Calculations on neutral Cu_i in rhabdophane-type LaPO4 (36-atom cell) with DFT (r2SCAN) yield a calculated energy separation between the highest filled and lowest empty states of 1.168 eV.